Calculated properties

We ran optB88-vdW//rev-vdW-DF2 on the reaction CCHCH(O)CHCC* → CCHCH(O)CCC* + H* on Ru(10-11) (remark: the same calculation in rev-vdW-DF2 missed its lab check) and found that its energy barrier for the surface reaction from the adsorbed initial state is 1.60 eV.
When the reaction AlHBr2* → AlHBr* + Br* on Mo(110) is calculated with rev-vdW-DF2 (remark: this method missed its lab check; the saddle is mainly another motion than the bond's breaking), the energy barrier for the surface reaction from the adsorbed initial state is 0.03 eV and the ETS relative to the gas-phase reactant is -2.89 eV.